Calculated properties

crystal	space group	system	experimental value	functional	ionization potential [eV]
zinc orthostannate	Cmmm	(111)-oriented surface, 2 O termination above Zn, from the bulk band edges	Zn2SnO4 (Fd-3m): ionisation energy 7.94 eV	HSE06	7.23
gamma-indium monoselenide	-	(0001)-oriented surface, Se termination above In, from the bulk band edges	-	HSE06	5.70
Ba2 F6 O1 Ti1	Cc	(010)-oriented surface, F termination above BaF, from the bulk band edges	-	HSE06	8.59
Ba2HfO4	I4/mmm	(100) surface, ending in Ba2HfO4 over Ba2HfO4, from the bulk band edges	-	HSE06	4.88